According to PET-OMat-S (machine-learned potential), YPd$_2$Al$_3$ (P6/mmm) has an elastic constant C44 of 60.72 GPa, a Poisson's ratio (Hill average) of 0.279, a longitudinal speed of sound in a polycrystal of 5.643 km/s, a transverse speed of sound in a polycrystal of 3.122 km/s and an elastic Debye temperature of 397.2 K. At the r2SCAN level, AgLuZn (P$\bar{6}$2m) shows an elastic constant C44 of 55.45 GPa, a Poisson's ratio (Hill average) of 0.310, a longitudinal speed of sound in a polycrystal of 3.721 km/s, a transverse speed of sound in a polycrystal of 1.954 km/s and an elastic Debye temperature of 241.9 K. At the HISS level, ScMnCuPt (F$\bar{4}$3m) shows an elastic constant C44 of 69.40 GPa, a largest spin moment on one atom of 4.550 μB and a Poisson's ratio (Hill average) of 0.333. At the PET-MAD-S 1.6+D3(BJ) (machine-learned potential) level, Cs$_2$CaH$_2$F$_2$ (I4/mmm) shows an elastic constant C44 of 8.67 GPa, a Poisson's ratio (Hill average) of 0.246, a longitudinal speed of sound in a polycrystal of 3.529 km/s, a transverse speed of sound in a polycrystal of 2.049 km/s and an elastic Debye temperature of 240.9 K. According to PET-OMAD-S (machine-learned potential), AgCuAl$_2$O$_4$ (P$\bar{6}$m2) has an elastic constant C44 of 26.68 GPa and a Poisson's ratio (Hill average) of 0.321. At the PET-OMat-S (machine-learned potential) level, HfV$_4$Mo$_3$ (P4/mmm) shows an elastic constant C44 of 18.75 GPa, a Poisson's ratio (Hill average) of 0.422, a longitudinal speed of sound in a polycrystal of 4.893 km/s, a transverse speed of sound in a polycrystal of 1.798 km/s and an elastic Debye temperature of 245.3 K. According to PET-OMAD-S (machine-learned potential), Hf$_2$Ge$_2$SeS (P4mm) has an elastic constant C44 of 68.53 GPa, a Poisson's ratio (Hill average) of 0.259, a longitudinal speed of sound in a polycrystal of 4.749 km/s, a transverse speed of sound in a polycrystal of 2.709 km/s and an elastic Debye temperature of 344.5 K. According to HSE06, CaCdAgIn (F$\bar{4}$3m) has an elastic constant C44 of 31.41 GPa and a Poisson's ratio (Hill average) of 0.334. According to Stillinger-Weber (force field), Hg4Se3Te (R3m) has an elastic constant C44 of 15.68 GPa, a Poisson's ratio (Hill average) of 0.344, a longitudinal speed of sound in a polycrystal of 2.929 km/s, a transverse speed of sound in a polycrystal of 1.430 km/s and an elastic Debye temperature of 154.9 K. At the MACE-MPA-0 (machine-learned potential) level, CaCe2ZrO6 (R-3) shows an elastic constant C44 of 39.60 GPa, a Poisson's ratio (Hill average) of 0.279, a longitudinal speed of sound in a polycrystal of 5.242 km/s, a transverse speed of sound in a polycrystal of 2.903 km/s and an elastic Debye temperature of 386.1 K. According to LDA, rubidium dibromoiodide (RbIBr$_2$) (R$\bar{3}$m) has an elastic constant C44 of -0.88 GPa. At the PET-OMAD-S (machine-learned potential) level, Ba$_2$SbCl (R$\bar{3}$m) shows an elastic constant C44 of 16.31 GPa, a Poisson's ratio (Hill average) of 0.264, a longitudinal speed of sound in a polycrystal of 2.938 km/s, a transverse speed of sound in a polycrystal of 1.664 km/s and an elastic Debye temperature of 163.0 K. At the MACE-MPA-0 (machine-learned potential) level, Ba3Ga3Ge2SbO14 (P321) shows an elastic constant C44 of 48.92 GPa, a Poisson's ratio (Hill average) of 0.299, a longitudinal speed of sound in a polycrystal of 5.192 km/s, a transverse speed of sound in a polycrystal of 2.780 km/s and an elastic Debye temperature of 372.8 K. According to PET-OMat-S (machine-learned potential), WZnAl$_2$ (I$\bar{4}$m2) has an elastic constant C44 of 103.2 GPa, a Poisson's ratio (Hill average) of 0.209, a longitudinal speed of sound in a polycrystal of 5.756 km/s, a transverse speed of sound in a polycrystal of 3.493 km/s and an elastic Debye temperature of 467.3 K. According to GAM, PtCuAl2 (Fm-3m) has an elastic constant C44 of 117.8 GPa and a Poisson's ratio (Hill average) of 0.342. At the MACE-MPA-0+D3(BJ) (machine-learned potential) level, Cu2CdSiS4 (I-42m) shows an elastic constant C44 of 36.62 GPa, a Poisson's ratio (Hill average) of 0.355, a longitudinal speed of sound in a polycrystal of 5.103 km/s, a transverse speed of sound in a polycrystal of 2.417 km/s and an elastic Debye temperature of 304.3 K. At the PBEsol level, LuNiAs (P6$_3$/mmc) shows an elastic constant C44 of 57.15 GPa, a Poisson's ratio (Hill average) of 0.303, a longitudinal speed of sound in a polycrystal of 4.418 km/s, a transverse speed of sound in a polycrystal of 2.348 km/s and an elastic Debye temperature of 305.1 K. According to PET-OMat-S (machine-learned potential), Ru$_5$NiAl$_6$ (P4/mmm) has an elastic constant C44 of 115.3 GPa, a Poisson's ratio (Hill average) of 0.280, a longitudinal speed of sound in a polycrystal of 6.463 km/s, a transverse speed of sound in a polycrystal of 3.574 km/s and an elastic Debye temperature of 499.9 K. At the MACE-MPA-0 (machine-learned potential) level, ordered ZnS$_{0.4}$Te$_{0.6}$ (I$\bar{4}$m2) shows an elastic constant C44 of 29.66 GPa, a Poisson's ratio (Hill average) of 0.312, a longitudinal speed of sound in a polycrystal of 3.958 km/s, a transverse speed of sound in a polycrystal of 2.070 km/s and an elastic Debye temperature of 233.3 K. At the PET-OMAD-S (machine-learned potential) level, ZnWN$_2$ (P6$_3$/mmc) shows an elastic constant C44 of 34.45 GPa and a Poisson's ratio (Hill average) of 0.355. According to MACE-MPA-0+D3(BJ) (machine-learned potential), NaLa$_2$TaS$_6$ (R3) has an elastic constant C44 of 16.51 GPa, a highest zone-centre vibration of the computed cell of 366.4 cm⁻¹, a Poisson's ratio (Hill average) of 0.353, a longitudinal speed of sound in a polycrystal of 3.610 km/s, a transverse speed of sound in a polycrystal of 1.721 km/s and an elastic Debye temperature of 199.0 K. At the SevenNet-l3i5 (machine-learned potential) level, IrPdNi2Si2 (#99) shows an elastic constant C44 of 47.70 GPa, a Poisson's ratio (Hill average) of 0.394, a longitudinal speed of sound in a polycrystal of 5.639 km/s, a transverse speed of sound in a polycrystal of 2.362 km/s and an elastic Debye temperature of 340.9 K. According to PET-OMat-S (machine-learned potential), NbZn$_2$Ga (P4/mmm) has an elastic constant C44 of 79.34 GPa, a Poisson's ratio (Hill average) of 0.246, a longitudinal speed of sound in a polycrystal of 5.278 km/s, a transverse speed of sound in a polycrystal of 3.064 km/s and an elastic Debye temperature of 406.4 K. At the MACE-MPA-0 (machine-learned potential) level, TaNi$_6$Sn (P4/mmm) shows an elastic constant C44 of 109.3 GPa, a Poisson's ratio (Hill average) of 0.291, a longitudinal speed of sound in a polycrystal of 5.409 km/s, a transverse speed of sound in a polycrystal of 2.939 km/s and an elastic Debye temperature of 419.2 K. According to PET-MAD-S 1.6 (machine-learned potential), MgAl$_2$Se$_4$ (I$\bar{4}$2m) has an elastic constant C44 of 25.38 GPa and a Poisson's ratio (Hill average) of 0.272. According to PBEsol, In$_2$Al$_2$AsSb$_3$ (P3m1) has an elastic constant C44 of 19.97 GPa, a Poisson's ratio (Hill average) of 0.293, a Vickers hardness (empirical estimate) of 3.667 GPa, a longitudinal speed of sound in a polycrystal of 4.090 km/s, a transverse speed of sound in a polycrystal of 2.212 km/s and an elastic Debye temperature of 235.8 K. According to PBEsol, EuLa$_2$O$_4$I (P4/mmm) has an elastic constant C44 of 15.53 GPa, a largest spin moment on one atom of 6.103 μB, a Poisson's ratio (Hill average) of 0.277, a longitudinal speed of sound in a polycrystal of 3.884 km/s, a transverse speed of sound in a polycrystal of 2.157 km/s and an elastic Debye temperature of 265.3 K. According to PET-OMat-S (machine-learned potential), In6BP4As3 (R3m) has an elastic constant C44 of 26.94 GPa, a Poisson's ratio (Hill average) of 0.293, a Vickers hardness (empirical estimate) of 4.190 GPa, a longitudinal speed of sound in a polycrystal of 4.419 km/s, a transverse speed of sound in a polycrystal of 2.390 km/s and an elastic Debye temperature of 269.5 K. According to PBEsol, TiIrCdAl (F-43m) has an elastic constant C44 of 83.01 GPa and a Poisson's ratio (Hill average) of 0.406. According to MACE-MPA-0 (machine-learned potential), H$_4$SnNBr$_3$ (R3) has an elastic constant C44 of 3.62 GPa, a Poisson's ratio (Hill average) of 0.343, a longitudinal speed of sound in a polycrystal of 2.285 km/s, a transverse speed of sound in a polycrystal of 1.117 km/s and an elastic Debye temperature of 130.8 K. At the PET-OMAD-S (machine-learned potential) level, NiAs-type barium oxide (P6$_3$/mmc) shows an elastic constant C44 of 24.41 GPa, a Poisson's ratio (Hill average) of 0.326, a longitudinal speed of sound in a polycrystal of 4.149 km/s, a transverse speed of sound in a polycrystal of 2.110 km/s and an elastic Debye temperature of 258.7 K. In experiments on BaO (rock salt, Fm-3m), the Poisson's ratio is 0.297 (298 K, adiabatic, Hill average of single-crystal constants, ultrasonic pulse), the longitudinal speed of sound is 4.528 km/s (296 K, adiabatic, Hill average of single-crystal constants, ultrasonic pulse), the transverse speed of sound is 2.43 km/s (polycrystal) and the Debye temperature is 296.4 K (280 K, from elastic constants, Hill average of single-crystal constants). At the PBEsol level, MgIn$_3$ (Pm$\bar{3}$m) shows an elastic constant C44 of 11.39 GPa, a Poisson's ratio (Hill average) of 0.403, a longitudinal speed of sound in a polycrystal of 3.021 km/s, a transverse speed of sound in a polycrystal of 1.220 km/s and an elastic Debye temperature of 142.9 K.